| Formula | Space group | System | Functional | Remark | Fermi contact hyperfine constant of ⁷⁵As [MHz] | ⁷⁵As dipolar hyperfine coupling A_dip (A∥ = A_iso + 2A_dip) [MHz] |
|---|---|---|---|---|---|---|
| zinc-blende GaAs | F-43m | vacancy of Ga next to interstitial H, charge -1, spin 1/2, about Cs symmetry, nucleus: As with 3 Ga at 2.43 to 2.46 Å, with the most spin, mean of 2 alike | PBEsol on HSE06 geometries | probably depends on the cell's size; the isotropic part lacks core polarization; in a test radical the isotropic part was over 25% off the all-electron value | 211 | 56.5 |